Calculated properties

According to DFT-r2SCAN, Ca3 Sb4 Y2 [Pna2$_{1}$] has a magnetic moment per atom of 0.00 μ_B/atom.

According to r2SCAN+rVV10, Ag2 Bi1 Ge1 O5 [P2$_{1}$/c] has a magnetic moment per atom of 0.00 μ_B/atom.

At the DFT-r2SCAN level, calcium carbonate [Cmcm] shows a magnetic moment per atom of 0.00 μ_B/atom.

At the DFT-r2SCAN level, N1 Ni1 Ti5 [C2/m] (remark: the magnetic order is undecided) shows a magnetic moment per atom of 0.05 μ_B/atom.

According to DFT-r2SCAN, C1 Fe1 Ge1 Ho1 Mn1 [C2/m] (remark: 4f moments left out) has a magnetic moment per atom of 0.00 μ_B/atom.

At the DFT-r2SCAN level, InAlSe2S [P61] shows a magnetic moment per atom of 0.00 μ_B/atom.

According to r2SCAN+rVV10, CoAl2Se4 [P21/m] has a magnetic moment per atom of 0.00 μ_B/atom.

At the r2SCAN+rVV10 level, Al1 In1 Li2 Te4 [Pc] shows a magnetic moment per atom of 0.00 μ_B/atom.

According to r2SCAN+rVV10, Ga(CO3)F [P21/c] has a magnetic moment per atom of 0.00 μ_B/atom.

According to r2SCAN+rVV10, Ag3 Br6 Lu1 [C2/m] has a magnetic moment per atom of 0.00 μ_B/atom.

According to r2SCAN+U+rVV10, C3 Cr1 O6 [C2/c] has a magnetic moment per atom of 0.00 μ_B/atom.

At the DFT-r2SCAN level, Mg2Sc2O5 [P2/m] shows a magnetic moment per atom of 0.00 μ_B/atom.

At the DFT-r2SCAN level, Ba2 Fe3 O7 [P-42$_{1}$m] shows a magnetic moment per atom of 0.33 μ_B/atom.

According to r2SCAN+rVV10, As2 Mg1 Si7 [I-4m2] has a magnetic moment per atom of 0.00 μ_B/atom.

According to r2SCAN+U, potassium copper trichloride [P4$_{2}$/mbc] has a magnetic moment per atom of 0.00 μ_B/atom.

At the DFT-r2SCAN level, Ac3 Ba1 Mn4 O12 [I4/mmm] shows a magnetic moment per atom of 0.75 μ_B/atom.

At the DFT-HSE06 level, Cu5 Fe1 O4 [P-1] shows a magnetic moment per atom of 0.00 μ_B/atom.

According to DFT-r2SCAN, Al5 Mn1 Nb2 [P-4m2] has a magnetic moment per atom of 0.00 μ_B/atom.

At the DFT-r2SCAN level, B1 Ga2 Sc6 [Fm-3m] shows a magnetic moment per atom of 0.00 μ_B/atom.

At the r2SCAN+rVV10 level, CuSc2Te2F4 [Cmcm] shows a magnetic moment per atom of 0.00 μ_B/atom.

At the DFT-r2SCAN level, O4 Sn1 Sr3 [R3m] shows a magnetic moment per atom of 0.00 μ_B/atom.

According to DFT-r2SCAN, Zn2InAsN4 [I-42m] has a magnetic moment per atom of 0.00 μ_B/atom.

According to r2SCAN+rVV10, Ag4 Mg1 [P2$_{1}$/m] has a magnetic moment per atom of 0.00 μ_B/atom.

At the r2SCAN+rVV10 level, Al1 Sb2 Zr2 [P4/nmm] shows a magnetic moment per atom of 0.00 μ_B/atom.

At the DFT-PBEsol level, Cr1 Nd3 Sb1 Tb3 Te1 [P-6] (remark: 4f moments left out) shows a magnetic moment per atom of 0.00 μ_B/atom.

At the DFT-r2SCAN level, Co1 Fe1 Ge2 Ni2 [P-3m1] shows a magnetic moment per atom of 0.00 μ_B/atom.

According to DFT-r2SCAN, N6 Ta1 Ti2 V1 [C2/m] has a magnetic moment per atom of 0.00 μ_B/atom.

According to r2SCAN+U+rVV10, BiNi3O6 [P-31c] has a magnetic moment per atom of 0.00 μ_B/atom.

At the r2SCAN+rVV10 level, Bi5 Ge4 Hf1 [P4/mmm] shows a magnetic moment per atom of 0.00 μ_B/atom.

According to r2SCAN+rVV10, Mg1 Se6 Ti3 [P2$_{1}$/m] (remark: the magnetic order is undecided) has a magnetic moment per atom of 0.20 μ_B/atom.

According to r2SCAN+rVV10, Pt4CuSb3 [Cmcm] has a magnetic moment per atom of 0.00 μ_B/atom.

According to DFT-r2SCAN, BaSrAlNbO6 [F-43m] has a magnetic moment per atom of 0.00 μ_B/atom.